First-principles data

HSE06+D3 predicts that Zn<sub>2</sub>SnGeS<sub>6</sub> in R3, no. 146 has a density of 4.204 g/cm³, a mean distance to the nearest neighbour of 2.314 Å, a lattice constant a of 6.228 Å, a lattice constant c of 18.15 Å, a mean distance from Ge to its 6 nearest neighbours of 2.403 Å and a mean distance from Sn to its 6 nearest neighbours of 2.536 Å.
DFT-HSE06 gives SiGe<sub>3</sub>O<sub>8</sub> in P-4, no. 81 a density of 3.196 g/cm³, a mean distance to the nearest neighbour of 1.686 Å, a lattice constant a of 5.069 Å, a lattice constant c of 7.564 Å, a mean distance from Si to its 4 nearest neighbours of 1.621 Å and a mean distance from Ge to its 4 nearest neighbours of 1.733 Å.
DFT-r2SCAN predicts that Cd<sub>2</sub>Zn<sub>5</sub>HgS<sub>2</sub>Te<sub>6</sub> in Amm2, no. 38 has a density of 5.772 g/cm³, a mean distance to the nearest neighbour of 2.540 Å, a lattice constant a of 8.588 Å, a lattice constant b of 8.681 Å, a lattice constant c of 12.21 Å and a mean distance from Hg to its 4 nearest neighbours of 2.790 Å.
DFT-r2SCAN gives Al3In5P8 in C2/m a density of 4.829 g/cm³, a mean distance to the nearest neighbour of 2.566 Å, a lattice constant a of 13.05 Å, a lattice constant b of 7.477 Å, a lattice constant c of 6.371 Å and a β of the conventional cell of 93.17 °.
DFT-r2SCAN predicts that Sn<sub>3</sub>GeSi<sub>9</sub>C in Cm, no. 8 has a density of 3.892 g/cm³, a mean distance to the nearest neighbour of 2.288 Å, a lattice constant a of 16.93 Å, a lattice constant b of 3.892 Å, a lattice constant c of 9.655 Å and a β of the conventional cell of 111.5 °.
DFT-r2SCAN gives TiTaNb<sub>3</sub>C<sub>4</sub> in Cm, no. 8 a density of 8.386 g/cm³, a mean distance to the nearest neighbour of 2.095 Å, a lattice constant a of 9.915 Å, a lattice constant b of 4.475 Å, a lattice constant c of 7.003 Å and a β of the conventional cell of 134.9 °.
DFT-r2SCAN gives Sc6AsP2Sb2Bi in C2/m a density of 5.279 g/cm³, a mean distance to the nearest neighbour of 2.748 Å, a lattice constant a of 17.53 Å, a lattice constant b of 3.957 Å, a lattice constant c of 8.066 Å and a β of the conventional cell of 105.0 °.
DFT-r2SCAN predicts that Ca<sub>2</sub>Sc<sub>2</sub>AlSe<sub>6</sub> in C2/m, no. 12 has a density of 4.194 g/cm³, a mean distance to the nearest neighbour of 2.692 Å, a lattice constant a of 6.803 Å, a lattice constant b of 11.74 Å, a lattice constant c of 7.037 Å and a β of the conventional cell of 109.1 °.
DFT-HSE06 gives Rb<sub>2</sub>Cu<sub>2</sub>Mn<sub>2</sub>TeS<sub>3</sub> in C2, no. 5 (remark: not the ground state) a density of 4.278 g/cm³, a mean distance to the nearest neighbour of 2.679 Å, a lattice constant a of 5.830 Å, a lattice constant b of 14.39 Å, a lattice constant c of 5.843 Å and a β of the conventional cell of 90.69 °.
DFT-HSE06 predicts that Sr<sub>4</sub>TeSeH<sub>4</sub> in P2/m, no. 10 has a density of 4.328 g/cm³, a mean distance to the nearest neighbour of 2.659 Å, a mean distance from Te to its 20 nearest neighbours of 3.717 Å and a mean distance from Se to its 20 nearest neighbours of 3.716 Å.
DFT-HSE06 gives La<sub>4</sub>Se<sub>3</sub>S<sub>5</sub> in P1, no. 1 a density of 5.469 g/cm³, a mean distance to the nearest neighbour of 2.703 Å, a lattice constant a of 4.175 Å, a lattice constant b of 8.311 Å, a lattice constant c of 8.336 Å and a mean distance from Se to its nearest neighbour of 2.504 Å.
DFT-r2SCAN predicts that La<sub>2</sub>PdRh in Pm, no. 6 has a density of 8.244 g/cm³, a mean distance to the nearest neighbour of 2.945 Å, a mean distance from Rh to its 9 nearest neighbours of 3.064 Å and a mean distance from Pd to its 9 nearest neighbours of 3.067 Å.
HSE06+D3 predicts that AuAsTe in Pca21 has a density of 8.612 g/cm³ and a mean distance to the nearest neighbour of 2.532 Å.
DFT-PBEsol predicts that Cs<sub>4</sub>CuBr<sub>3</sub> in Cmmm, no. 65 has a density of 3.709 g/cm³, a mean distance to the nearest neighbour of 3.597 Å, a lattice constant a of 10.22 Å, a lattice constant b of 14.40 Å, a lattice constant c of 5.080 Å and a mean distance from Cs to its 6 nearest neighbours of 3.602 Å.
DFT-HSE06 gives Zn<sub>4</sub>Sn<sub>3</sub>SiP<sub>8</sub> in C2, no. 5 a density of 4.256 g/cm³, a mean distance to the nearest neighbour of 2.364 Å, a lattice constant a of 7.915 Å, a lattice constant b of 11.12 Å, a lattice constant c of 7.919 Å and a β of the conventional cell of 90.00 °.
DFT-r2SCAN gives CdHg<sub>4</sub>SeS<sub>4</sub> in P1, no. 1 a density of 6.983 g/cm³, a mean distance to the nearest neighbour of 2.568 Å, a lattice constant a of 5.979 Å, a lattice constant b of 7.315 Å, a lattice constant c of 7.321 Å and a mean distance from Se to its 4 nearest neighbours of 2.667 Å.
r2SCAN+rVV10 predicts that Pb6SeS2Br6 in C2/m has a density of 6.504 g/cm³, a mean distance to the nearest neighbour of 3.018 Å, a lattice constant a of 7.471 Å, a lattice constant b of 12.94 Å, a lattice constant c of 10.16 Å and a β of the conventional cell of 104.2 °.
DFT-r2SCAN gives Ir<sub>12</sub>SnGe<sub>3</sub> in P-42m, no. 111 a density of 18.66 g/cm³, a mean distance to the nearest neighbour of 2.535 Å, a lattice constant a of 5.324 Å, a lattice constant c of 8.298 Å, a mean distance from Ge to its 8 nearest neighbours of 2.576 Å and a mean distance from Sn to its 8 nearest neighbours of 2.634 Å.
DFT-r2SCAN predicts that NbV7B8 in C2 has a density of 5.979 g/cm³, a mean distance to the nearest neighbour of 2.026 Å, a lattice constant a of 4.275 Å, a lattice constant b of 16.29 Å, a lattice constant c of 4.275 Å and a β of the conventional cell of 90.12 °.
DFT-PBEsol gives K<sub>2</sub>PtI<sub>4</sub> in P4/mmm, no. 123 a density of 4.515 g/cm³, a mean distance to the nearest neighbour of 2.896 Å, a lattice constant a of 7.889 Å, a lattice constant c of 4.614 Å and a mean distance from I to its nearest neighbour of 2.604 Å.
DFT-PBEsol gives BeHg<sub>3</sub>S<sub>4</sub> in P-43m, no. 215 a density of 6.992 g/cm³, a mean distance to the nearest neighbour of 2.282 Å, a lattice constant a of 5.599 Å and a mean distance from S to its nearest neighbour of 2.127 Å.
DFT-r2SCAN gives Ta<sub>2</sub>Nb<sub>2</sub>Pt<sub>5</sub> in Immm, no. 71 a density of 17.23 g/cm³, a mean distance to the nearest neighbour of 2.783 Å, a lattice constant a of 3.848 Å, a lattice constant b of 8.698 Å, a lattice constant c of 8.772 Å and a mean distance from Ta to its 12 nearest neighbours of 2.864 Å.
DFT-r2SCAN predicts that Cs<sub>2</sub>AgAuBr<sub>2</sub>Cl<sub>4</sub> in Fmmm, no. 69 has a density of 4.630 g/cm³, a mean distance to the nearest neighbour of 2.667 Å, a lattice constant a of 10.43 Å, a lattice constant b of 10.67 Å, a lattice constant c of 11.24 Å and a mean distance from Cl to its nearest neighbour of 2.363 Å.
DFT-PBEsol predicts that In<sub>2</sub>AlGa<sub>5</sub>B<sub>2</sub>P<sub>10</sub> in Cm, no. 8 has a density of 4.008 g/cm³, a mean distance to the nearest neighbour of 2.258 Å, a lattice constant a of 31.36 Å, a lattice constant b of 3.791 Å, a lattice constant c of 6.545 Å and a β of the conventional cell of 94.08 °.